Computed values

r2SCAN with semicore states gives an O atom (bonded to 2 In and 1 Zn at 1.98 to 2.15 Å) in amorphous In-Zn-O with In:Zn = 5:1 (defect-free, quenched sample 3) (remark: such values missed their lab check; a learned potential made the glass) a ¹⁷O QCC (C_Q) of 2.76 MHz.
LAK on r2SCAN geometries gives an O atom (bonded to 2 In and 1 Zn at 1.98 to 2.15 Å) in amorphous indium gallium zinc oxide with an atomic ratio of In:Ga:Zn = 2:1:3 (defect-free, quenched sample 4) (remark: such values missed their lab check; a learned potential made the glass) a ¹⁷O QCC (C_Q) of -3.40 MHz.
LAK on r2SCAN geometries gives an O atom (bonded to 4 Zn; 3.41 Å from the defect) at an O vacancy (charge 0; the missing O was bonded to 4 Zn; nearest metals Zn at 1.5 Å, Zn at 1.7 Å, Zn at 2.4 Å, Zn at 2.9 Å and Zn at 3.0 Å) in amorphous Ga-Zn-O with Ga:Zn = 1:5 (remark: such values missed their lab check; a learned potential made the glass; includes a lasting rearrangement of the glass) a ¹⁷O QCC (C_Q) of 2.21 MHz.
r2SCAN meta-GGA gives an O atom (of a hydroxyl; neighbours Ga at 1.88 Å (which has 5 O), Zn at 1.96 Å (4 O); H at 1.002 Å; 1.0 Å from the defect) at interstitial H (charge +1; as a hydroxyl; nearest metals Zn at 2.3 Å, Ga at 2.3 Å, Zn at 2.8 Å, Ga at 2.9 Å and Ga at 3.0 Å) in amorphous indium gallium zinc oxide with an atomic ratio of In:Ga:Zn = 1:3:2 (remark: such values missed their lab check; a learned potential made the glass; includes a lasting rearrangement of the glass; the sign means little, as η is near 1) a ¹⁷O QCC (C_Q) of 5.36 MHz and a quadrupolar asymmetry parameter η_Q of 0.79.
LAK on r2SCAN geometries gives an O atom (bonded to 4 Zn at 1.95 to 2.06 Å) in amorphous In-Zn-O with In:Zn = 1:2 (defect-free, quenched sample 5) (remark: such values missed their lab check; a learned potential made the glass) a ¹⁷O QCC (C_Q) of -2.00 MHz.
HSE06 on r2SCAN geometries gives an O atom (bonded to 1 Ga and 2 Zn; 3.31 Å from the defect) at an O vacancy holding one H (charge +1; as H on metal; the missing O was bonded to 1 Ga and 2 Zn; nearest metals Ga at 1.8 Å, Zn at 1.9 Å, Zn at 2.6 Å, Zn at 3.4 Å and Ga at 3.4 Å) in amorphous Ga-Zn-O with Ga:Zn = 1:2 (remark: such values missed their lab check; a learned potential made the glass) a ¹⁷O QCC (C_Q) of 5.09 MHz.
LAK on r2SCAN geometries gives an O atom (bonded to 2 In and 1 Ga; 3.46 Å from the defect) at an O vacancy with one H 2.8 Å away (charge -1; as H on metal; the missing O was bonded to 2 In and 2 Ga; the metals nearest to the vacant site are In at 1.8 Å, Ga at 1.9 Å, In at 2.2 Å, Ga at 2.5 Å and Ga at 3.6 Å) in amorphous In-Ga oxide (In:Ga = 2:1) (remark: such values missed their lab check; a learned potential made the glass; metals trap two of the electrons, and in HSE06 such forms are almost never as stable as charge +1; includes a lasting rearrangement of the glass) a ¹⁷O QCC (C_Q) of 5.35 MHz.
HSE06 on r2SCAN geometries predicts that an O atom (bonded to 3 In and 1 Zn; 2.89 Å from the defect) at an O vacancy (charge +2; the missing O was bonded to 2 In and 2 Zn; nearest metals In at 2.1 Å, In at 2.2 Å, Zn at 2.4 Å, Zn at 2.7 Å and Zn at 3.3 Å) in amorphous In-Zn-O with In:Zn = 1:1 (remark: such values missed their lab check; a learned potential made the glass) has a ¹⁷O QCC (C_Q) of -2.53 MHz.
HSE06 on r2SCAN geometries gives an O atom (bonded to 1 In, 1 Ga and 1 Zn; 2.56 Å from the defect) at an O vacancy holding two H (charge 0; as two H on metals; the missing O was bonded to 2 In and 1 Ga; nearest metals Ga at 1.8 Å, In at 2.1 Å, In at 2.5 Å, Ga at 3.0 Å and Zn at 3.0 Å) in amorphous In-Ga-Zn oxide (In:Ga:Zn = 2:3:1) (remark: such values missed their lab check; a learned potential made the glass) a ¹⁷O QCC (C_Q) of 5.70 MHz.
HSE06 on r2SCAN geometries predicts that an O atom (bonded to 1 Ga and 3 Zn; 2.61 Å from the defect) at an O vacancy with one H 2.5 Å away (charge -1; as H on metal; the missing O was bonded to 1 Ga and 2 Zn; the metals nearest to the vacant site are Ga at 1.6 Å, Zn at 1.7 Å, Zn at 2.2 Å, Ga at 2.9 Å and Ga at 3.3 Å) in amorphous Ga-Zn-O with Ga:Zn = 1:1 (remark: such values missed their lab check; a learned potential made the glass; metals trap two of the electrons) has a ¹⁷O QCC (C_Q) of 3.34 MHz.
HSE06 on r2SCAN geometries predicts that an O atom (bonded to 3 Ga; 2.41 Å from the defect) at an O vacancy holding one H (charge -1; as H on metal; the missing O was bonded to 3 Ga; nearest metals Ga at 1.5 Å, Ga at 1.7 Å, Ga at 2.0 Å, Ga at 3.1 Å and Ga at 3.3 Å) in Ga₂O₃ with an amorphous structure (remark: such values missed their lab check; a learned potential made the glass; metals trap two of the electrons; the sign means little, as η is near 1) has a ¹⁷O QCC (C_Q) of 4.21 MHz.
LAK on r2SCAN geometries gives an O atom (bonded to 3 In and 1 Ga; 2.36 Å from the defect) at interstitial H (charge -1; as H on metal; nearest metals In at 1.8 Å, In at 1.9 Å, Ga at 2.8 Å, In at 3.1 Å and In at 3.4 Å) in amorphous In-Ga-O with In:Ga = 3:1 (remark: such values missed their lab check; a learned potential made the glass; usually not the lowest form at this charge) a ¹⁷O QCC (C_Q) of 2.94 MHz.
LAK on r2SCAN geometries gives an O atom (bonded to 1 Ga and 3 Zn at 1.91 to 2.02 Å) in amorphous Ga-Zn-O with Ga:Zn = 2:1 (defect-free, quenched sample 4) (remark: such values missed their lab check; a learned potential made the glass) a ¹⁷O QCC (C_Q) of 2.39 MHz.
r2SCAN meta-GGA gives an O atom (neighbours Ga at 1.82 Å (which has 3 O), Ga at 1.89 Å (5 O), In at 2.10 Å (6 O); 2.7 Å from the defect) at an O vacancy (charge 0; the missing O was bonded to 3 Ga; nearest metals Ga at 1.4 Å, Ga at 1.6 Å, Ga at 2.3 Å, In at 3.2 Å and In at 3.7 Å) in amorphous In-Ga oxide (In:Ga = 1:2) (remark: such values missed their lab check; a learned potential made the glass; includes a lasting rearrangement of the glass) a ¹⁷O QCC (C_Q) of 4.60 MHz and a quadrupolar asymmetry parameter η_Q of 0.62.
HSE06 on r2SCAN geometries predicts that an O atom (bonded to 3 Ga; 2.72 Å from the defect) at an O vacancy holding two H (charge +2; as one H on metal and a hydroxyl; the missing O was bonded to 3 Ga; nearest metals Ga at 1.9 Å, Ga at 1.9 Å, Ga at 3.1 Å, Ga at 3.8 Å and Ga at 3.9 Å) in amorphous In-Ga-O with In:Ga = 1:5 (remark: such values missed their lab check; a learned potential made the glass) has a ¹⁷O QCC (C_Q) of 6.19 MHz.
LAK on r2SCAN geometries gives an O atom (bonded to 4 Zn at 1.97 to 2.00 Å) in amorphous In-Ga-Zn oxide (In:Ga:Zn = 1:3:6) (defect-free, quenched sample 7) (remark: such values missed their lab check; a learned potential made the glass) a ¹⁷O QCC (C_Q) of 1.62 MHz.
HSE06 on r2SCAN geometries gives an O atom (bonded to 1 In and 2 Zn; to 1 In and 3 Zn without the defect; 2.73 Å from the defect) at an O vacancy holding two H (charge 0; as two H on metals; the missing O was bonded to 4 Zn; nearest metals Zn at 1.7 Å, Zn at 2.0 Å, Zn at 2.1 Å, Zn at 2.6 Å and In at 3.1 Å) in amorphous In-Zn-O with In:Zn = 1:5 (remark: such values missed their lab check; a learned potential made the glass) a ¹⁷O QCC (C_Q) of 4.98 MHz.
HSE06 on r2SCAN geometries gives an O atom (bonded to 1 In and 3 Zn; 3.50 Å from the defect) at an O vacancy (charge 0; the missing O was bonded to 1 In and 3 Zn; nearest metals In at 1.7 Å, Zn at 1.8 Å, Zn at 2.1 Å, Zn at 2.5 Å and In at 3.3 Å) in amorphous In-Zn-O with In:Zn = 1:3 (remark: such values missed their lab check; a learned potential made the glass; it may ionize in a larger cell) a ¹⁷O QCC (C_Q) of -2.51 MHz.
r2SCAN with semicore states predicts that an O atom (bonded to 4 In at 2.17 to 2.36 Å) in amorphous In-Zn-O with In:Zn = 2:1 (defect-free, quenched sample 8) (remark: such values missed their lab check; a learned potential made the glass) has a ¹⁷O QCC (C_Q) of 1.83 MHz.
r2SCAN meta-GGA predicts that an O atom (bonded to 1 In, 1 Ga and 1 Zn; 2.93 Å from the defect) at interstitial H (charge -1; as H on metal; nearest metals Ga at 1.7 Å, Zn at 2.2 Å, In at 2.2 Å, Zn at 2.8 Å and In at 3.1 Å) in amorphous indium gallium zinc oxide with an atomic ratio of In:Ga:Zn = 1:1:2 (remark: such values missed their lab check; a learned potential made the glass; usually not the lowest form at this charge) has a ¹⁷O QCC (C_Q) of 5.04 MHz and a quadrupolar asymmetry parameter η_Q of 0.44.
LAK on r2SCAN geometries predicts that an O atom (bonded to 1 In and 2 Ga; 2.83 Å from the defect) (the higher in coupling of 2 such) at interstitial H (charge -1; as H on metal; nearest metals Ga at 1.6 Å, Zn at 2.7 Å, Ga at 3.1 Å, Ga at 3.2 Å and Zn at 3.3 Å) in amorphous indium gallium zinc oxide with an atomic ratio of In:Ga:Zn = 1:4:1 (remark: such values missed their lab check; a learned potential made the glass; usually not the lowest form at this charge) has a ¹⁷O QCC (C_Q) of 4.28 MHz.
HSE06 on r2SCAN geometries gives an O atom (bonded to 2 In and 1 Ga; 3.55 Å from the defect) at an O vacancy (charge +2; the missing O was bonded to 2 In and 1 Ga; nearest metals Ga at 2.1 Å, In at 2.2 Å, In at 2.3 Å, In at 3.2 Å and Zn at 3.3 Å) in amorphous indium gallium zinc oxide with an atomic ratio of In:Ga:Zn = 3:1:1 (remark: such values missed their lab check; a learned potential made the glass; includes a lasting rearrangement of the glass) a ¹⁷O QCC (C_Q) of 6.41 MHz.
HSE06 on r2SCAN geometries predicts that an O atom (bonded to 3 In and 1 Zn; 3.86 Å from the defect) at an O vacancy holding two H (charge +2; as one H on metal and a hydroxyl; the missing O was bonded to 2 In, 1 Ga and 1 Zn; nearest metals In at 2.2 Å, Zn at 2.2 Å, In at 2.3 Å, Ga at 2.3 Å and In at 3.4 Å) in amorphous indium gallium zinc oxide with an atomic ratio of In:Ga:Zn = 5:1:3 (remark: such values missed their lab check; a learned potential made the glass) has a ¹⁷O QCC (C_Q) of -3.07 MHz.
HSE06 on r2SCAN geometries gives an O atom (bonded to 2 Ga and 1 Zn; 4.00 Å from the defect) at interstitial H (charge -1; as H on metal; nearest metals Ga at 1.7 Å, Ga at 1.9 Å, Ga at 2.7 Å, Ga at 3.3 Å and Ga at 3.4 Å) in amorphous Ga-Zn oxide (Ga:Zn = 5:1) (remark: such values missed their lab check; a learned potential made the glass; usually not the lowest form at this charge) a ¹⁷O QCC (C_Q) of 6.31 MHz.
HSE06 on r2SCAN geometries predicts that an O atom (bonded to 3 In and 1 Ga; 3.51 Å from the defect) at an O vacancy holding one H (charge +1; as H on metal; the missing O was bonded to 1 In, 1 Ga and 1 Zn; nearest metals Ga at 1.7 Å, In at 2.3 Å, Zn at 2.4 Å, In at 3.3 Å and Zn at 3.3 Å) in amorphous indium gallium zinc oxide with an atomic ratio of In:Ga:Zn = 2:1:2 (remark: such values missed their lab check; a learned potential made the glass) has a ¹⁷O QCC (C_Q) of 2.73 MHz.
LAK on r2SCAN geometries predicts that an O atom (bonded to 1 In, 1 Ga and 1 Zn; 2.64 Å from the defect) at an O vacancy holding two H (charge 0; as two H on metals; the missing O was bonded to 2 Ga and 1 Zn; nearest metals Ga at 1.7 Å, Zn at 2.6 Å, Ga at 2.6 Å, Ga at 3.1 Å and Ga at 3.1 Å) in amorphous indium gallium zinc oxide with an atomic ratio of In:Ga:Zn = 1:2:1 (remark: such values missed their lab check; a learned potential made the glass; includes a lasting rearrangement of the glass) has a ¹⁷O QCC (C_Q) of 5.02 MHz.
LAK on r2SCAN geometries predicts that an O atom (bonded to 3 In and 1 Zn; 3.84 Å from the defect) at an O vacancy holding one H (charge +1; as H on metal; the missing O was bonded to 2 In, 1 Ga and 1 Zn; nearest metals In at 2.0 Å, In at 2.1 Å, Ga at 2.7 Å, Zn at 2.9 Å and Zn at 3.0 Å) in amorphous In-Ga-Zn oxide (In:Ga:Zn = 3:2:1) (remark: such values missed their lab check; a learned potential made the glass) has a ¹⁷O QCC (C_Q) of 5.01 MHz.
HSE06 on r2SCAN geometries predicts that an O atom (bonded to 2 In and 1 Ga; 3.40 Å from the defect) at two interstitial H from a split H2 (charge 0; as one H on metal and a hydroxyl; the metals nearest to either H are Zn at 1.6 Å, Zn at 1.9 Å, Ga at 2.3 Å, Zn at 2.5 Å and In at 2.7 Å) in amorphous indium gallium zinc oxide with an atomic ratio of In:Ga:Zn = 3:1:2 (remark: such values missed their lab check; a learned potential made the glass; includes a lasting rearrangement of the glass) has a ¹⁷O QCC (C_Q) of 5.27 MHz.
LAK on r2SCAN geometries predicts that an O atom (bonded to 2 In; 3.64 Å from the defect) at an O vacancy with one H 2.5 Å away (charge -1; as H on metal; the missing O was bonded to 3 In; the metals nearest to the vacant site are In at 1.6 Å, In at 1.9 Å, In at 2.2 Å, Ga at 3.2 Å and In at 3.5 Å) in amorphous In-Ga-O with In:Ga = 1:1 (remark: such values missed their lab check; a learned potential made the glass; metals trap two of the electrons, and in HSE06 such forms are almost never as stable as charge +1) has a ¹⁷O QCC (C_Q) of 5.05 MHz.
LAK on r2SCAN geometries gives an O atom (bonded to 1 Ga and 2 Zn; 3.26 Å from the defect) at an O vacancy (charge 0; the missing O was bonded to 2 In and 1 Zn; nearest metals In at 1.8 Å, Zn at 2.0 Å, In at 2.1 Å, In at 3.5 Å and Ga at 3.5 Å) in amorphous indium gallium zinc oxide with an atomic ratio of In:Ga:Zn = 4:2:3 (remark: such values missed their lab check; a learned potential made the glass) a ¹⁷O QCC (C_Q) of 3.99 MHz.
r2SCAN meta-GGA predicts that an O atom (neighbours Ga at 1.86 Å (which has 4 O), Zn at 2.05 Å (5 O), Zn at 2.06 Å (4 O), In at 2.20 Å (5 O); 2.38 Å from the defect) at an O vacancy with one H 2.7 Å away (charge -1; as H on metal; the missing O was bonded to 1 In and 2 Zn; the metals nearest to the vacant site are Zn at 1.2 Å, Zn at 1.8 Å, In at 2.3 Å, Ga at 2.9 Å and Ga at 2.9 Å) in amorphous InGaZnO4 (remark: such values missed their lab check; a learned potential made the glass; metals trap two of the electrons, and in HSE06 such forms are almost never as stable as charge +1; the sign means little, as η is near 1) has a ¹⁷O QCC (C_Q) of 1.22 MHz and a quadrupolar asymmetry parameter η_Q of 0.85.
r2SCAN with semicore states predicts that an O atom (bonded to 1 Ga and 2 Zn at 1.85 to 1.99 Å) in amorphous In-Ga-Zn oxide (In:Ga:Zn = 1:1:4) (defect-free, quenched sample 6) (remark: such values missed their lab check; a learned potential made the glass; the sign means little, as η is near 1) has a ¹⁷O QCC (C_Q) of 3.44 MHz.